DFT results

Within r2SCAN+rVV10, HfRuI6 [P-31m] is found to have a mean atomic volume of 35.6 Å³/atom.
hexagonal Fe1 Ga2 Sc6 [P-62m, hexagonal] was studied in r2SCAN, where its mean imaginary part of the interband dielectric function from 800 to 2500 nm equals 35.
Within r2SCAN+rVV10, monoclinic Cs5 F1 S2 [C2/c, monoclinic] is found to have a C46 of 2.1 GPa.
Within r2SCAN+rVV10, Ba2CuUS5 [Cmc21] is found to have an effective mass of holes in the a direction of 0.99 m_0 and a mh* along c of 1.0 m_0.
Within r2SCAN, orthorhombic Cu1 Hf1 In1 [Cmcm, orthorhombic] is found to have a mean imaginary part of the interband dielectric function from 800 to 2500 nm of 25.
monoclinic Ag1 Al1 Ga1 Zn2 [P21/m, monoclinic] was studied in r2SCAN, where its width of the energy range where the principal components of Re ε differ in sign equals 0.00 eV and its mean imaginary part of the interband dielectric function from 800 to 2500 nm equals 52.
triclinic Ag1 Cl8 Li2 Pt1 [P-1, triclinic] was studied in r2SCAN, where its energy above hull (E_hull) equals 56 meV/atom, its cohesive energy Ec equals 2.90 eV atom⁻¹, its ρ equals 3.52 g/cc and its spin-orbit-corrected formation energy per atom equals -1.069 eV atom⁻¹.
Pt5P2 [C2/c] was studied in r2SCAN, where its reflectance at 450 nm equals 52 %, its reflectance at 550 nm equals 53 %, its reflectance at 633 nm equals 56 % and its reflectance at 650 nm equals 56 %.